First-principles data

Compound  Space group  Case  Theory  Remark  Result
InGaZnO4 (amorphous, low density, 5.53 g/cm³)  -  Zn atom (bonded to 4 O; 3.44 Å from the defect) at interstitial H (charge -1; as H on metal; nearest metals Zn at 1.7 Å, In at 1.9 Å, Ga at 3.1 Å, Ga at 3.4 Å and Zn at 3.4 Å)  DFT (r2SCAN)  such values missed their lab check; a learned potential made the glass; usually not the lowest form at this charge  ⁶⁷Zn quadrupolar coupling constant C_Q 18.5 MHz; asymmetry parameter η of the electric field gradient tensor 0.56
protonolysis reaction MoBr4(g) + HI(g) → MoBr3I(g) + HBr(g)  -  -  r2SCAN-D4//ωB97X-D3(BJ)  the same calculation in ωB97M-V missed its lab check on transition metals' reaction enthalpies  enthalpy of reaction at 298 K -0.2 kJ/mol
monoclinic HfO2  -  point defect Cu_Hf, charge -2, spin 1/2, about C1 symmetry, nucleus: O with 1 Cu at 1.96 Å and 3 Hf at 2.12 to 2.23 Å, 1.96 Å from the atom with the most spin  hybrid DFT (HSE06)  -  isotropic ¹⁷O HFCC -33.0 MHz; uniaxial hyperfine constant b of the oxygen-17 nucleus (A∥ = a + 2b) -8.36 MHz; electric quadrupole interaction constant eQV_zz/h of O-17 -1.26 MHz; η_Q 0.29; integrated spin magnetization in the atom's Voronoi volume 0.044 electrons; local s-channel spin population (PAW-sphere projection) 0.004 electrons
clean Ru(0001)  -  band of the C-H stretch of CH3 bonded to N (the 3rd highest in wavenumber of 5 such; one mode per cell) at the reacting site after the step Hf(NMe2)4 → Hf(NMe2)3* + NMe2*, lateral cell size 1.0 nm²  DFT-PBEsol  the product may have lower forms  mean internuclear distance r of the bonds taking part in the stretch 1.120 Å
clean Mo(110)  -  ordered monolayer of the phosphonic acid C12H24F3O3P (R-PO(OH)2 → RPO3H* + ½ H2, R = 12,12,12-trifluorododecyl), 3.58 molecules/nm², 1 per cell  rev-vdW-DF2  this kind of calculation missed its lab check  molecular layer thickness, taken as the vertical distance from the uncoated surface's top atom to the layer's top atom, H not counted 14.2 Å
TaFeP  Pnma  r2SCAN structure, axes b < a < c  DFT (r2SCAN)  -  ballistic conductance per unit area across the (111) plane 0.208 ×10¹⁵ S/m²
decomposition of adsorbed Ni(C2H5)Cl to adsorbed NiCl and adsorbed C2H5 on Al/Ni-terminated NiAl(110)  -  -  rev-vdW-DF2  this method missed its lab check  reaction barrier measured from the adsorbed reactant 0.65 eV
an isolated pair of neutral Ti and Br atoms  -  lowest electronic state found, relative to the separate atoms  scalar-relativistic ωB97M-V  not checked against measurements  two-body interaction energy at 2 Å separation -2.275 eV; two-body interaction energy at 2.2 Å separation -3.362 eV